Computed values

crystal & symmetry & system & method & remark & tensile σ$_{ideal}$ (first true-stress peak) [GPa] \\
\hline
GaAs & F$\bar{4}$3m, No. 216 & in tension along [111], other stresses relaxed & RPBE & the same calculation in r2SCAN missed its lab check & 9.56 \\